DFT results

We ran hybrid DFT (HSE06) on C on Al's site next to interstitial H in alpha-Al2O3 (space group R-3c) (charge +1, spin 1/2, about C1 symmetry, nucleus: O with 1 C at 1.40 Å and 1 Al at 1.99 Å, 1.4 Å from the atom with the most spin) (remark: this charge is never the stable one) and found that its ¹⁷O A-tensor eigenvalue of smallest magnitude is -3.96 MHz, its intermediate-magnitude principal value of the ¹⁷O hyperfine tensor is -6.47 MHz, its largest-magnitude principal value of the ¹⁷O hyperfine tensor is -43.5 MHz and its core-polarization contribution to the ¹⁷O isotropic hyperfine coupling constant is 7.57 MHz.